Calculated properties

| Formula | Symmetry | System | Functional | Remark | Result |
|---|---|---|---|---|---|
| Rh2O3(II)-type diindium trioxide | - | -2.4% uniaxial strain along [001] | CHGNet 0.3.0+D3(BJ) (machine-learned potential) | - | strain energy per atom 2.945 meV per atom; uniaxial stress (tension positive) -3.087 GPa |
| Sn2ZrPbO6 | P4/mmm, no. 123 | - | DFT (PBE) | - | electron effective mass m* 0.26 m_0 |
| ordered Al0.75Ga0.25Sb0.5As0.5 | Fmm2, no. 42 | - | DFT (PBE) | without LO-TO splitting | highest Γ-point phonon frequency 338 cm⁻¹ |
| FePtNi6 | Pmm2, no. 25 | +1% biaxial strain in the (001) plane | DFT-LDA | - | net spin moment 0.85 μB/atom |